Task: estimate the HISS result for a Si_3≡Si• centre near the interface of SiO2 on Si0.75Ge0.25(001) strained to Si (0.8 Å into the Si0.75Ge0.25 from interface 2, total charge +1, reaction: Si-H + H in a bond of the channel → bare Si + H2) (remark: one path at one site in one model; the H2 is bound to the site; the same calculation in HSE06 missed its lab check).
Answer: energy of the transition state relative to the neutral dangling bond alone, H2 in the gas and a hole at the valence edge of Si0.75Ge0.25 0.65 eV and energy of the final state relative to the neutral dangling bond alone, H2 in the gas and a hole at the valence edge of Si0.75Ge0.25 0.21 eV